Calculated properties

Compound & Symmetry & System & Functional & Remark & Result & measured \\
\hline
Cd4SSe3 & Pmm2 & - & TASK & - & theoretical widest DOS gap near the Fermi level E_F 2.064 eV; theoretical energy separation between the highest filled and lowest empty states 2.064 eV & - \\
Ta2O5 & Cmmm & - & DD-r2SCANH & - & theoretical widest DOS gap near the Fermi level E_F 4.287 eV; theoretical energy separation between the highest filled and lowest empty states 4.287 eV & Ta2O5 (phase not stated): band gap = 4.0 eV (n-type) \\
MgZnSnO4 & Cm & substitutional F on the O site (site 5 of 6), 1/16 substitution & mBJ & doubtful & theoretical widest DOS gap near the Fermi level E_F 1.078 eV & - \\
ScBiO3 & R-3 & - & HSE06 hybrid DFT & - & theoretical widest DOS gap near the Fermi level E_F 3.370 eV; theoretical energy separation between the highest filled and lowest empty states 3.370 eV & - \\
RbTl2InBr4 & P2/m & neutral In vacancy, periodic cell with 32 atoms & GGA-PBEsol & - & theoretical widest DOS gap near the Fermi level E_F 1.328 eV; theoretical energy separation between the highest filled and lowest empty states 0.000 eV & - \\
B-type Sc2O3 & C2/m & - & DFT-LDA & - & theoretical widest DOS gap near the Fermi level E_F 3.443 eV; theoretical energy separation between the highest filled and lowest empty states 3.443 eV & Sc2O3 (cubic, Ia-3): band gap = 6.0 eV \\
Ruddlesden-Popper Sr3Mn2O7 & - & - & CAM-B3LYP & not the ground state & theoretical widest DOS gap near the Fermi level E_F 3.829 eV; theoretical energy separation between the highest filled and lowest empty states 3.829 eV; largest single-site spin moment (m_max) 2.784 Bohr magnetons & - \\
YAlCO & R-3m & neutral Al on the Y site (next to 6 O), periodic cell with 32 atoms & r2SCANh & - & theoretical widest DOS gap near the Fermi level E_F 1.223 eV; theoretical energy separation between the highest filled and lowest empty states 1.223 eV & - \\
Ga7P3As2Sb2 & P1 & neutral Ga vacancy (site 1 of 7), periodic cell with 28 atoms & MS-PBEl & - & theoretical widest DOS gap near the Fermi level E_F 0.578 eV; theoretical energy separation between the highest filled and lowest empty states 0.000 eV & - \\
Zn6S3Se2Te & Cm & neutral Te on the S site (site 1 of 3), periodic cell with 36 atoms & DD-PBE0 & - & theoretical widest DOS gap near the Fermi level E_F 2.079 eV; theoretical energy separation between the highest filled and lowest empty states 2.079 eV & - \\
Sc3In3Ga2N8 & C2/m & - & GW (G₀W₀@PBEsol) & - & theoretical widest DOS gap near the Fermi level E_F 1.936 eV; theoretical energy separation between the highest filled and lowest empty states 1.936 eV & - \\
K2Li2SSe & P4mm & - & HISS & - & theoretical widest DOS gap near the Fermi level E_F 4.277 eV; theoretical energy separation between the highest filled and lowest empty states 4.277 eV & - \\
Ge2As2Te5 & P-3m1 & - & HSE06 hybrid DFT & - & theoretical widest DOS gap near the Fermi level E_F 0.497 eV; theoretical energy separation between the highest filled and lowest empty states 0.497 eV & - \\
Nb4Rh5As5 & C2 & substitutional Fe on the Rh site (7-fold site), 1/10 substitution & DD-RSH-CAM & - & theoretical widest DOS gap near the Fermi level E_F 0.282 eV; theoretical energy separation between the highest filled and lowest empty states 0.282 eV; net spin magnetic moment per cell 1 Bohr magnetons; largest single-site spin moment (m_max) 3.050 Bohr magnetons & - \\
SrCuBi & P63/mmc & - & HSE06 hybrid DFT & - & theoretical widest DOS gap near the Fermi level E_F 0.200 eV; theoretical energy separation between the highest filled and lowest empty states 0.200 eV & - \\
CuAl2AsSe2 & I-4m2 & substitutional Br on the Se site, 1/10 substitution & HSE06 hybrid DFT & - & theoretical widest DOS gap near the Fermi level E_F 1.741 eV; theoretical energy separation between the highest filled and lowest empty states 0.000 eV & - \\